| formula | space group | experiment | method | compression modulus [GPa] |
|---|---|---|---|---|
| SrRh2O4 | Fd-3m | - | r2SCAN | 167 |
| Sc4P3Te | No. 194 | - | r2SCAN | 93 |
| Ca2SbH | No. 129 | - | r2SCAN+rVV10 | 46 |
| La4Zn2N | Fd-3m | - | r2SCAN | 56 |
| Rb4AuS | No. 166 | - | r2SCAN+rVV10 | 14 |
| Nb2Te3 | P21/m | - | r2SCAN+rVV10 | 64 |
| molybdenum tetraphosphide | No. 15 | - | PBEsol | 147 |
| Li2HgSiO4 | I-42m | - | r2SCAN+rVV10 | 92 |
| Sm2GeB2O8 | Pbcn | - | r2SCAN | 145 |
| TlMo6Se8 | R-3 | - | r2SCAN | 45 |
| LuMgGaS4 | No. 74 | - | r2SCAN | 73 |
| Cd4BeTe5 | P3m1 | - | r2SCAN+rVV10 | 44 |
| Ba3Zr2O7 | No. 139 | - | r2SCAN | 130 |
| FePd2Cu | No. 123 | - | r2SCAN | 173 |
| CoBe16Sn7Ge8As32 | No. 81 | - | r2SCAN | 72 |
| Al17O21N3 | No. 1 | - | r2SCAN | 223 |
| Ta6Al7 | No. 166 | - | r2SCAN | 171 |
| Ti4ZnAl11 | P4/mmm | - | r2SCAN | 116 |
| Sc6Mg5Sn | No. 65 | - | r2SCAN | 56 |
| diamond cubic Si | Fd-3m | bulk modulus = 99 GPa (experimental reference value) | r2SCAN+rVV10 | 99 |
| Bi2OsO6 | C2/c | - | r2SCAN | 104 |
| Pd2Cu13 | No. 2 | - | r2SCAN | 166 |
| RbNa8Ag4 | I4/mmm | - | r2SCAN | 17 |
| ZrMnPt6 | P4/mmm | - | r2SCAN | 231 |